Simulation summary

At the B3LYP-D4/C-PCM level, the third transition state in the aqueous cleavage of the Ti-O bond of Ti(OH)3-OTi(OH)3 (a cluster model of TiO2) by HF2⁻ with NH4⁺ (3 further explicit waters, etchant at 1 mol/L, its parts already together, a path on which the metal first binds the new group; at this point: Ti-O breaks) shows a Ti–O(leaving group) distance of 3.247 Å and a modulus of the imaginary frequency ω_i of 63 cm-1.